Calculated properties

* a-SiO2 with CH3 bonded to surface Si at 4.1 groups/nm², O atom (in C5H10O2; bonded to H and C) of reacted tBuCOOH (turned into C6H13O2 (with CH3 from the slab, on Si)), adsorption density 0.69 nm⁻²: PBEsol ΔSCF on r2SCAN+rVV10 geometries (remark: its lab check passed, but had no case like this; one small patch, and a learned potential made the glass; other products may be lower) O 1s XPS binding energy referred to the vacuum level of the surface before adsorption and calibrated to a single measured peak 537.83 eV, O 1s BE shift from the substrate signal 0.52 eV